* Cu1 O8 P2 Ra2 [C2/m]: r2SCAN+U average Bader charge of Ra 1.72 e, average Bader charge of Cu 1.26 e, average Bader charge of P 3.85 e, average Bader charge of O -1.55 e
* La3 Pd4 Sn4 [Immm]: r2SCAN average Bader charge of La 1.46 e, average Bader charge of Pd -1.07 e, average Bader charge of Sn -0.03 e